DFT results

We ran BEEF-vdW on Zr2Nb3Fe (space group R-3m) and found that its density of states within about 0.4 eV of the Fermi level is 0.993 states/eV per atom.